Simulation summary

NbOCl3 (niobium oxide trichloride) (P-421m, tetragonal)
functional: r2SCAN+rVV10
ρ: 3.14 g/cm³
decomposition energy (negative if stable): -20 meV/atom
E_coh per atom: 4.69 eV/atom
lab value: NbOCl3 (P42/mnm): density = 3.05 g/cm³

O4ThTi (I41/a, tetragonal)
functional: r²SCAN
ρ: 7.27 g/cm³
E_coh per atom: 7.41 eV/atom

CsInSBr2 (P21/c)
functional: r2SCAN+rVV10
ρ: 4.05 g/cm³
E_coh per atom: 3.18 eV/atom

AsFTh (P4/nmm, tetragonal)
functional: r²SCAN
ρ: 9.06 g/cm³
E_coh per atom: 5.88 eV/atom
electronic density of states at the Fermi level N(EF): 0.056 per eV per atom

RbSeTl (P21/m, monoclinic)
functional: r2SCAN+rVV10
ρ: 5.58 g/cm³
decomposition energy (negative if stable): 13 meV/atom
E_coh per atom: 2.84 eV/atom

BaCdLi7 (Amm2, orthorhombic)
functional: r²SCAN
ρ: 2.18 g/cm³
decomposition energy (negative if stable): 56 meV/atom
E_coh per atom: 1.60 eV/atom
electronic density of states at the Fermi level N(EF): 0.59 per eV per atom

BiCl3 (bismuth(III) chloride) (Immm, orthorhombic)
functional: r2SCAN+rVV10
ρ: 4.41 g/cm³
E_coh per atom: 2.80 eV/atom
lab value: BiCl3 (Pna21): density = 4.75 g/cm³ (given as specific gravity); BiCl3 (phase not stated): cohesive energy = 2.47 eV per atom (heats of formation)

AlSiY (P63/mmc, hexagonal)
functional: r²SCAN
ρ: 3.97 g/cm³
decomposition energy (negative if stable): 32 meV/atom
E_coh per atom: 4.76 eV/atom
electronic density of states at the Fermi level N(EF): 0.17 per eV per atom

Be4MgS5 (Cmc21, orthorhombic)
functional: r²SCAN
ρ: 2.31 g/cm³
decomposition energy (negative if stable): 46 meV/atom
E_coh per atom: 4.43 eV/atom

CaGeHgO4 (Cmcm, orthorhombic)
functional: r²SCAN
ρ: 6.42 g/cm³
E_coh per atom: 4.46 eV/atom

BLiO5U (P1, triclinic)
functional: r2SCAN+rVV10
ρ: 5.93 g/cm³
decomposition energy (negative if stable): 32 meV/atom
E_coh per atom: 6.42 eV/atom

BrCa2H2 (P-3m1, trigonal)
functional: r2SCAN+rVV10
ρ: 2.96 g/cm³
decomposition energy (negative if stable): 1 meV/atom
E_coh per atom: 3.26 eV/atom
electronic density of states at the Fermi level N(EF): 0.24 per eV per atom

Cs2STe2 (Cc, monoclinic)
functional: r2SCAN+rVV10
ρ: 4.56 g/cm³
decomposition energy (negative if stable): 21 meV/atom
E_coh per atom: 2.89 eV/atom

Hg2InLi (P4/mmm, tetragonal)
functional: r2SCAN+rVV10
ρ: 10.38 g/cm³
decomposition energy (negative if stable): 18 meV/atom
E_coh per atom: 1.64 eV/atom
electronic density of states at the Fermi level N(EF): 0.32 per eV per atom

BrGeI (Pmmn, orthorhombic)
functional: optB86b-vdW
ρ: 4.67 g/cm³
decomposition energy (negative if stable): 34 meV/atom

CuI7 (Cm)
functional: r2SCAN+rVV10
ρ: 5.21 g/cm³
E_coh per atom: 1.79 eV/atom

Br4Cs3IMg (I4/mcm, tetragonal)
functional: r²SCAN
ρ: 3.76 g/cm³
decomposition energy (negative if stable): 3 meV/atom
E_coh per atom: 3.05 eV/atom

BaNi2S2 (I4/mmm, tetragonal)
functional: r²SCAN
ρ: 5.87 g/cm³
decomposition energy (negative if stable): 150 meV/atom
E_coh per atom: 4.49 eV/atom
electronic density of states at the Fermi level N(EF): 0.32 per eV per atom

BeLi2O2 (P-3m1, trigonal)
functional: r²SCAN
ρ: 2.62 g/cm³
decomposition energy (negative if stable): 388 meV/atom
E_coh per atom: 4.53 eV/atom

AsLu4Nb3O16 (P-4, tetragonal)
functional: r2SCAN+rVV10
ρ: 7.79 g/cm³
E_coh per atom: 6.91 eV/atom

LaCuOS (P4/nmm)
functional: r2SCAN+rVV10
ρ: 6.25 g/cm³
decomposition energy (negative if stable): -29 meV/atom
E_coh per atom: 5.87 eV/atom
lab value: density = 6.14 g/cm³ (measured density)

BeOsTh (I41md, tetragonal)
functional: r2SCAN+rVV10
ρ: 12.85 g/cm³
E_coh per atom: 6.52 eV/atom
electronic density of states at the Fermi level N(EF): 0.143 per eV per atom

HfNbP (Pnma, orthorhombic)
functional: r²SCAN
ρ: 10.00 g/cm³
decomposition energy (negative if stable): -86 meV/atom
E_coh per atom: 6.52 eV/atom
electronic density of states at the Fermi level N(EF): 0.45 per eV per atom

InMnNi2 (Fm-3m, cubic)
functional: GGA-PBE
ρ: 8.57 g/cm³
decomposition energy (negative if stable): 97 meV/atom
E_coh per atom: 4.01 eV/atom
electronic density of states at the Fermi level N(EF): 0.68 per eV per atom